DFT results

At the r2SCAN+rVV10 level, CuGaP [Pmm2] shows an E_form of -0.32 eV atom⁻¹.